Computed values

Within r2SCAN-L, a neutral Ru-on-Pt antisite (RuPt) (next to 8 Al and 2 Cu) in RuPt<sub>2</sub>CuAl<sub>8</sub> (P422) (24-atom cell) is found to have an electronic DOS in a window of about ±0.4 eV centered on the Fermi energy of 0.424 states/eV per atom. Within HSE06, Sc<sub>3</sub>HfAl<sub>8</sub> (Cm) is found to have an electronic DOS in a window of about ±0.4 eV centered on the Fermi energy of 0.356 states/eV per atom.